Simulation summary

formula & space group & functional & net magnetic moment μ [μB/atom] \\
\hline
V2Ti4Mg3N9 & I4_1/a, #88 & r²SCAN & 0.0 \\